Computed values

PdPb2 (space group I4/mcm) (on the lattice of PdIn2) was studied in r2SCAN, where its lowest optical phonon at the zone centre (negative if imaginary) equals 65.21 cm⁻¹.